Simulation summary

Calculations on tetragonal Nd4InTe3 (I4/mmm, No. 139) with r²SCAN yield a density of 6.88 g/cm³, an energy above competing phases of -5 meV/atom and a states at Fermi level of 0.32 per eV per atom.
With r2SCAN+rVV10, we obtain for orthorhombic Ba2Sn2Bi (Cmmm, No. 65) a ratio of the second-greatest to the greatest of the three principal plasma energies of 0.99, a share of sunlight that a flat surface absorbs of 54 %, a transmittance of daylight through a film 10 nm thick of 29 %, a plasmonic quality −ε1/ε2 at 1550 nm of 0.00, a reflectance at 1550 nm of 51 % and a contrast of the reflectance between polarisations at 1550 nm of 16 points.
Calculations on orthorhombic nitronium hexafluoroantimonate (Cmmm, No. 65) with rev-vdW-DF2 yield a net moment of 0.00 μB/atom.
With GGA-PBEsol, we obtain for orthorhombic Pt2RhGe (Fmmm, No. 69) a phonon-limited resistivity at 300 K along the best direction of 44.74 μΩ cm, a ratio of the highest to the lowest resistivity by direction of 1.50, a phonon-limited resistivity at 77 K by Ziman's formula of 9.64 μΩ cm, a rise of the phonon-limited resistivity with temperature at 300 K of 0.353 % per K, a Drude lifetime of the electrons at 300 K of 9.5 fs and a plasma energy in PBEsol of 3.11 eV.
With r²SCAN, we obtain for cubic CoOs3(110) surface (Pm-3m, No. 221) (non-spin-polarized) a work function of 4.86 eV.
With r²SCAN, we obtain for antiperovskite Ni3InN a bulk modulus of 203 GPa.
Calculations on CsNdMnS3 (Cmcm) with r2SCAN+rVV10 yield a bulk modulus of 30 GPa.
With HSEsol, we obtain for chalcopyrite CuBSe2 (I-42d) a volume of 16.5 Å³/atom.
Calculations on tetragonal Hf4NbN4 (I4/m, No. 87) with G0W0@r2SCAN yield a lifetime of electrons at 2 eV by G0W0 of 8.9 fs, an inelastic mean free path of electrons at 2 eV by G0W0 of 4.6 nm, an inelastic mean free path of electrons at 5 eV by G0W0 of 0.7 nm, a lifetime of holes at 2 eV by G0W0 of 4.5 fs and an inelastic mean free path of holes at 2 eV by G0W0 of 2.2 nm.
With r2SCAN+rVV10, we obtain for luzonite Ga3AlAs4 a density of 4.93 g/cm³, an energy above competing phases of 3 meV/atom and a cohesive energy of 3.61 eV/atom.
Calculations on manganese metagermanate ilmenite with r2SCAN+U yield a net moment of 0.00 μB/atom.
With r²SCAN, we obtain for hexagonal Sc3AlB4 (P-6m2, No. 187) an energy of formation of -0.73 eV/atom.